Simulation summary

compound & space group & system & observed & theory & result \\
\hline
In$_{2}$AlBN$_{4}$ & I-4 & - & - & rev-vdW-DF2 & calculated minimum direct band gap 1.497 eV \\
Sr2GeO4 & Ama2 & -3% biaxial strain in the (010) plane, other dimensions held & - & rev-vdW-DF2 & calculated minimum direct band gap 3.418 eV \\
cubic rhenium(VI) oxide & - & - & a = 3.73 Å (ReO3 type), density 7.424 g/cm³ (cubic, 293 K, X-ray density) & r2SCAN & a 3.747 angstrom; density 7.394 g cm⁻³; avg. NN distance r$_{NN}$ 1.873 angstrom; shortest Re–X distance (X in the first shell) 1.873 angstrom; d$_{max}$ from Re to its first coordination shell 1.873 angstrom \\
delta-AuSn & P6$_{3}$/mmc & - & - & PBEsol & ρ$_{0λ}$ within the basal plane 10.50 10⁻¹⁶ Ω m²; ρ$_{0}$ × λ (∥ c) 12.16 10⁻¹⁶ Ω m² \\